Simulation summary

formula & symmetry & method & result \\
\hline
trigonal BiCNZr3 & P-3m1 & DFT-r2SCAN & average volume of zirconium atoms by Bader partitioning 13.5 Å^3; average volume of carbon atoms by Bader partitioning 15.0 Å^3; average volume of bismuth atoms by Bader partitioning 29.6 Å^3; average volume of nitrogen atoms by Bader partitioning 13.1 Å^3 \\
hexagonal AlGaN2Sc4 & P-6m2 & DFT-r2SCAN & average volume of scandium atoms by Bader partitioning 10.7 Å^3; average volume of gallium atoms by Bader partitioning 27.0 Å^3; average volume of aluminum atoms by Bader partitioning 28.5 Å^3; average volume of nitrogen atoms by Bader partitioning 14.5 Å^3 \\
tetragonal NiPt2Ti & I4/mmm & DFT-r2SCAN & average volume of titanium atoms by Bader partitioning 8.7 Å^3; average volume of nickel atoms by Bader partitioning 11.3 Å^3; average volume of platinum atoms by Bader partitioning 17.9 Å^3 \\
orthorhombic Cs2GaScTe4 & Fddd & r2SCAN+rVV10 & average volume of cesium atoms by Bader partitioning 42.3 Å^3; average volume of scandium atoms by Bader partitioning 13.1 Å^3; average volume of gallium atoms by Bader partitioning 17.6 Å^3; average volume of tellurium atoms by Bader partitioning 54.3 Å^3 \\